Compound, Case, Method, Remark, Shortest bond length O-Hf [Å], Longest bond length O-Hf [Å], Bond length O-Hf (to the adsorbate) [Å]
bare monoclinic HfO2(-111), "surface O atom (bonded to 3 Hf, and to Hf of the adsorbate; 0.4 Å below the adsorbate-free surface's top heavy atom) beside intact adsorbed HfCl4, coverage 0.76 per nm²", r2SCAN+rVV10, "partly dissociated, with a bond stretched by over 18%", 2.10, 2.56, 2.10